{"compound": "H-terminated C(001)-2×1 diamond", "system": "neutral Si atom on C's site, 1.01 nm² surface cell", "method": "rev-vdW-DF2//r2SCAN+rVV10", "remark": "r2SCAN+rVV10 missed its lab check", "segregation energy from the ninth atomic layer to the sixth atomic layer (negative if favourable) [eV]": -0.02}
{"compound": "hydrogen-terminated Si(001)-2×1 surface with an in-plane strain of −3.0%", "system": "neutral Ga atom on Si's site, 2.22 nm² supercell", "method": "RPBE//r2SCAN+rVV10", "remark": "r2SCAN+rVV10 missed its lab check", "segregation energy from the ninth atomic layer to the sixth atomic layer (negative if favourable) [eV]": 0, "segregation energy from the ninth atomic layer to the top atomic layer, with that site's H gone to the gas as ½ H2 (negative if favourable) [eV]": -0.14}
{"compound": "Br-covered Si(001)-2×1", "system": "neutral Sb atom on Si's site, 2.36 nm² cell", "method": "r2SCAN+rVV10", "remark": "this method missed its lab check", "segregation energy from the ninth atomic layer to the sixth atomic layer (negative if favourable) [eV]": 0.00, "segregation energy from the ninth atomic layer to the top atomic layer, with that site's Br gone to the gas as ½ Br2 (negative if favourable) [eV]": 0.03}